DFT results

According to MACE-MPA-0 (machine-learned potential), IrAlO4 (Cmmm) has a K$_{0}$ of 173 GPa.
According to DFT-PBEsol, Ta$_{3}$NbB$_{4}$ (Pm$\bar{3}$m) has a K$_{0}$ of 264 GPa.
At the DFT-PBEsol level, ScGeSe (P4/nmm) shows a K$_{0}$ of 86 GPa.
According to PET-OMat-S (machine-learned potential), Ti$_{4}$CoSn (P4/mcc) has a K$_{0}$ of 108 GPa.